Task: estimate the r²SCAN+rVV10 result for Mo3S2Te6Ti (No. 156).
Answer: a-axis length 3.477 Å and c-axis lattice parameter 27.40 Å

Task: estimate the GGA-PBEsol result for a substitutional vanadium impurity at the Mn site in FeGeMn2 (No. 123) (1 in every 16 substituted) (remark: doubtful).
Answer: a-axis length 3.624 Å, c-axis lattice parameter 3.561 Å, mean dopant-site bond length (CN = 12) 2.560 Å and ΔV/V (per-atom volumes) 0.548 %

Task: estimate the r²SCAN result for a substitutional Ga impurity at the Mg site in In3Mg2MnS8 (No. 166) (1 in every 4 substituted).
Answer: a-axis length 7.576 Å, c-axis lattice parameter 18.30 Å, mean dopant-site bond length (CN = 4) 2.341 Å and ΔV/V (per-atom volumes) -0.436 %

Task: estimate the r²SCAN result for a substitutional Sc impurity at the Pt site in L12 Pt3Ti (No. 221) (Sc doping level: 8.33%).
Answer: a-axis length 3.949 Å, mean dopant-site bond length (CN = 12) 2.825 Å and ΔV/V (per-atom volumes) 2.138 %

Task: estimate the r²SCAN result for Cu substituting for Mg in MgZnSiO4 (Pmc21) (1 in 4).
Answer: a-axis length 2.774 Å, lattice parameter b 4.956 Å, c-axis lattice parameter 9.157 Å, mean dopant-site bond length (CN = 6) 2.105 Å and ΔV/V (per-atom volumes) -0.242 %

Q: What does r²SCAN give for Al2Pd3Zn2 (No. 166)?
A: The a-axis length is 4.234 Å, the c-axis lattice parameter is 20.57 Å, the mass per unit volume is 7.862 g/cm³, the average nearest-neighbor distance is 2.541 Å and the minimum interatomic distance is 2.499 Å.

Q: What does r²SCAN give for a substitutional Cu impurity at the Zn site in ordered Cd0.75Zn0.25S0.25Se0.75 (No. 38) (1 in every 4 substituted)?
A: The a-axis length is 4.191 Å, the lattice parameter b is 8.350 Å, the c-axis lattice parameter is 11.97 Å, the mean dopant-site bond length (CN = 4) is 2.431 Å and the ΔV/V (per-atom volumes) is -0.665 %.

Task: estimate the HSE result for BaS3Te (No. 62).
Answer: a-axis length 7.545 Å, lattice parameter b 6.968 Å, c-axis lattice parameter 11.09 Å, mass per unit volume 4.116 g/cm³, average nearest-neighbor distance 2.542 Å and minimum interatomic distance 2.352 Å

Q: What does r²SCAN+D3(BJ) give for MoReSn2S8 (P-6m2)?
A: The a-axis length is 3.396 Å and the c-axis lattice parameter is 24.18 Å.

Q: What does r²SCAN give for Br3ClCs2Hg (No. 71)?
A: The a-axis length is 5.522 Å, the lattice parameter b is 5.614 Å and the c-axis lattice parameter is 17.55 Å.

Task: estimate the r²SCAN result for a substitutional Ge impurity at the Bi site in BiCsNa2 (No. 59) (Ge doping level: 25%).
Answer: a-axis length 5.432 Å, mean dopant-site bond length (CN = 6) 3.118 Å and ΔV/V (per-atom volumes) -1.791 %

Task: estimate the r²SCAN result for a substitutional Sc impurity at the Nb site (next to 8 Nb) in Nb3Ru (No. 123) (1 in every 24 substituted).
Answer: a-axis length 4.562 Å, c-axis lattice parameter 3.222 Å, mean dopant-site bond length (CN = 8) 2.833 Å and ΔV/V (per-atom volumes) 0.361 %

Q: What does r²SCAN give for a substitutional N impurity at the C site (site 3 of 4) in CSi2 (No. 8) (N doping level: 25%)?
A: The a-axis length is 14.41 Å, the lattice parameter b is 3.415 Å, the c-axis lattice parameter is 7.123 Å, the average distance from the dopant atom to the nearest neighboring atom is 1.561 Å and the ΔV/V (per-atom volumes) is -0.690 %.

Q: What does r²SCAN give for As2Pd8Sn (No. 2)?
A: The a-axis length is 4.801 Å, the lattice parameter b is 5.714 Å and the c-axis lattice parameter is 7.266 Å.

Task: estimate the r²SCAN result for As2B4PSb (No. 25).
Answer: a-axis length 3.415 Å, lattice parameter b 3.417 Å and c-axis lattice parameter 9.717 Å

As measured, AsGa (F-43m) has a density of 5.32 g/cm³ (semi-insulating).
Q: What does r²SCAN give for AsGa (No. 136)?
A: The a-axis length is 6.920 Å, the c-axis lattice parameter is 4.011 Å, the mass per unit volume is 5.002 g/cm³, the average nearest-neighbor distance is 2.438 Å and the average distance from As to its 4 nearest neighbors is 2.459 Å.

Task: estimate the HSE result for a substitutional Pd impurity at the Rh site in K4O5Rh (No. 79) (1 in every 4 substituted).
Answer: a-axis length 8.120 Å, c-axis lattice parameter 5.425 Å, mean dopant-site bond length (CN = 5) 1.916 Å and ΔV/V (per-atom volumes) 0.635 %

Q: What does r²SCAN+rVV10 give for a substitutional In impurity at the Sn site (site 2 of 2) in Hf3S5Se5Sn2 (No. 156) (1 in every 6 substituted)?
A: The a-axis length is 3.702 Å, the c-axis lattice parameter is 30.49 Å, the mean dopant-site bond length (CN = 6) is 2.682 Å and the ΔV/V (per-atom volumes) is -0.098 %.

Task: estimate the r²SCAN result for a substitutional Ag impurity at the Ru site in CrIr6Ru (No. 123) (1 in every 4 substituted).
Answer: a-axis length 5.412 Å, c-axis lattice parameter 3.830 Å, mean dopant-site bond length (CN = 12) 2.765 Å and ΔV/V (per-atom volumes) 0.571 %

Task: estimate the r²SCAN result for a substitutional Al impurity at the Si site in ordered Ba0.5Ca0.5CuSi (No. 164) (1 in every 8 substituted).
Answer: a-axis length 4.120 Å, c-axis lattice parameter 9.291 Å, mean dopant-site bond length (CN = 3) 2.482 Å and ΔV/V (per-atom volumes) 1.044 %

Task: estimate the GGA-PBEsol result for H6Cu3NiO6Cl2 (R-3m).
Answer: a-axis length 6.944 Å and c-axis lattice parameter 13.23 Å

Q: What does r²SCAN give for a substitutional Pb impurity at the In site in In3Pd2Sc3 (No. 189) (1 in every 9 substituted)?
A: The a-axis length is 7.463 Å, the c-axis lattice parameter is 3.372 Å, the mean dopant-site bond length (CN = 12) is 3.164 Å and the ΔV/V (per-atom volumes) is 0.560 %.

Task: estimate the r²SCAN result for OSiY (No. 166).
Answer: a-axis length 3.783 Å and c-axis lattice parameter 25.01 Å

Task: estimate the r²SCAN result for Zr substituting for Y (site 2 of 2) in Y3Sc2Al2N7 (R-3m) (1 in 9).
Answer: a-axis length 3.221 Å, c-axis lattice parameter 54.88 Å, mean dopant-site bond length (CN = 6) 2.250 Å and ΔV/V (per-atom volumes) -1.040 %